Cr1 N6 Ti3 V2 (C2/m) by DFT-r2SCAN → mean separation ⟨d⟩ between chromium and its 6 closest neighbors 2.071 Å, mean separation ⟨d⟩ between vanadium and its 6 closest neighbors 2.100 Å